DFT results

compound; space group; method; remark; result
Sc4W2Ge3C3; C2/c; r2SCAN; -; "Drude plasma frequency 2.23 eV; rms electron group velocity at E_F 3.14 ×10⁵ m/s; ρλ 35.4 ×10⁻¹⁶ Ω m²; lowest plasma frequency ω_p 1.65 eV; largest intraband plasma frequency 2.67 eV; ρλ along the most favorable axis 27.6 ×10⁻¹⁶ Ω m²"
TaPdPt3; C2/c; r2SCAN; -; "unscreened Drude plasma frequency ħω_p 3.60 eV; lowest principal unscreened plasma frequency 2.86 eV; solar absorptivity of the opaque material 40 %; visible transmittance T_vis at a film thickness of 10 nm 17 %; width of the energy range where the principal components of Re ε differ in sign 0.00 eV; mean ε2 over 800–2500 nm (interband only, no Drude term) 46"
Ti2Rh3Ga; P-3m1; r2SCAN; -; "n(Ti 3d) per atom summed over filled states 2.7; occupied Ti 3d band center relative to the Fermi level -2.91 eV; n(Rh 4d) per atom summed over filled states 8.3; occupied Rh 4d band center relative to the Fermi level -3.52 eV; n(Ga 4s) per atom summed over filled states 1.2; occupied Ga 4s band center relative to the Fermi level -7.94 eV"
La4AuIn3; P4/mmm; r2SCAN; -; DOS at E_F with SOC 0.85 per eV per atom
ZrNiRhPt; Pmmm; r2SCAN; -; "optical absorption per unit volume of a small spherical particle in water between 400 and 700 nm 6.9 μm²/μm³; optical absorption per unit volume of a small spherical particle in water between 700 and 1350 nm 3.2 μm²/μm³"
BaSrGa; I4mm; r²SCAN+rVV10; -; "n(Ba 5p) per atom summed over filled states 6.0; occupied Ba 5p band center relative to the Fermi level -14.29 eV; n(Ga 4s) per atom summed over filled states 1.7; occupied Ga 4s band center relative to the Fermi level -5.70 eV; n(Ga 4p) per atom summed over filled states 3.0; occupied Ga 4p band center relative to the Fermi level -1.10 eV"
C32H26N2O4; P-1; HSE06; -; "theoretical smallest valence-to-conduction band separation at the same k-point 1.39 eV; theoretical band gap with SOC 1.38 eV"
Sr2Cu2Si; C2/c; r2SCAN; -; "n(Cu 3d) per atom summed over filled states 9.8; occupied Cu 3d band center relative to the Fermi level -3.26 eV; n(Si 3p) per atom summed over filled states 4.0; occupied Si 3p band center relative to the Fermi level -2.58 eV"
C13H13N3OS; P21; HSE06; -; "theoretical smallest valence-to-conduction band separation at the same k-point 3.02 eV; theoretical band gap with SOC 2.99 eV"
RhPtB; Pmn2_1; r2SCAN; -; volume per atom 12.4 Å^3/atom
Fe6NiPd5; Immm; r2SCAN; -; local magnetic moment on Ni 0.86 μ_B
Sc5IrPt2; Pbam; r2SCAN; -; worst-axis resistivity scaling figure of merit ρ_0 × λ 31.6 ×10⁻¹⁶ Ω m²
CaLa2In3; P-3m1; r2SCAN; -; "Ca 3d partial density of states at the Fermi level per eV per Ca atom 0.40; La 5d partial density of states at the Fermi level per eV per La atom 0.74; La 4f partial density of states at the Fermi level per eV per La atom 0.11; In 5s partial density of states at the Fermi level per eV per In atom 0.040; In 5p partial density of states at the Fermi level per eV per In atom 0.37"
Ba3SrP2N6; P-3m1; r2SCAN; -; "mean atoms-in-molecules (AIM) basin volume for Ba 27.0 Å³; mean atoms-in-molecules (AIM) basin volume for Sr 16.3 Å³; mean atoms-in-molecules (AIM) basin volume for P 7.1 Å³; mean atoms-in-molecules (AIM) basin volume for N 20.2 Å³"
Sr3SnRuO7; I4mm; r2SCAN; metallic, and in good metals electrons carry most of the heat; "B/G 1.85; longitudinal acoustic velocity 6.50 km/s; sound velocity v_T (shear mode) 3.64 km/s; average sound velocity 4.06 km/s; Debye temperature θ_D 505 K; glass limit of κ_lat 1.3 W/(m·K)"
Mn13Fe3O32; C2/m; r²SCAN+U; -; magnetic moment 0.94 μ_B/atom